First-principles data

r²SCAN gives Ba$_{2}$Ru$_{2}$Ga$_{5}$ in No. 123 a stiffness matrix element C$_{11}$ of 195 GPa, a stiffness matrix element C$_{12}$ of 3.6 GPa, a stiffness matrix element C$_{13}$ of 21.6 GPa, a stiffness matrix element C$_{33}$ of 69.8 GPa, a stiffness matrix element C$_{44}$ of 13.5 GPa and a stiffness matrix element C$_{66}$ of 5.9 GPa.